Computed values

HfZr5N6 in C2/m
functional: PET-OMAD-S (machine-learned potential)
remark: without LO-TO splitting
highest-frequency Γ mode without LO–TO splitting: 538 cm-1

ordered Hf0.5Zr0.5N in Pmmn
functional: PET-OMAD-S (machine-learned potential)
remark: without LO-TO splitting
highest-frequency Γ mode without LO–TO splitting: 638 cm-1

TaNb3N4 in Imm2
functional: PET-MAD-S 1.6 (machine-learned potential)
remark: without LO-TO splitting
highest-frequency Γ mode without LO–TO splitting: 667 cm-1

InGaAlP3 in Imm2
functional: PBE
remark: without LO-TO splitting
highest-frequency Γ mode without LO–TO splitting: 416 cm-1

CoNiB2 in Pmn21
functional: PET-OMat-S (machine-learned potential)
remark: without LO-TO splitting
highest-frequency Γ mode without LO–TO splitting: 723 cm-1

ZrSnS4 in P2/m
functional: LDA
remark: without LO-TO splitting
highest-frequency Γ mode without LO–TO splitting: 331 cm-1

Pt3Pd2 in C2/m
functional: PBEsol
remark: without LO-TO splitting
highest-frequency Γ mode without LO–TO splitting: 207 cm-1

MnFeNi2 in Pmmm
functional: MEAM (force field)
remark: not the ground state; without LO-TO splitting
highest-frequency Γ mode without LO–TO splitting: 270 cm-1

YScAlN3 in P3m1
functional: PBEsol
remark: without LO-TO splitting
highest-frequency Γ mode without LO–TO splitting: 659 cm-1

Ni3Ga4 in C2/m
functional: SevenNet-0 (machine-learned potential)
remark: without LO-TO splitting
highest-frequency Γ mode without LO–TO splitting: 265 cm-1

AuAlGa in F-43m
functional: PBEsol
remark: without LO-TO splitting
highest-frequency Γ mode without LO–TO splitting: 234 cm-1

InVC2 in R3m
functional: PBEsol
remark: without LO-TO splitting
highest-frequency Γ mode without LO–TO splitting: 823 cm-1